Computed values

HSE06 + spin-orbit coupling run on Cu3PO4 [No. 164], electrons finished: S (300 K, doping 1e+18 cm⁻³) = -532 uV/K, S (300 K, doping 1e+19 cm⁻³) = -336 uV/K, S (300 K, doping 1e+20 cm⁻³) = -159 uV/K, S (300 K, doping 1e+21 cm⁻³) = -31 uV/K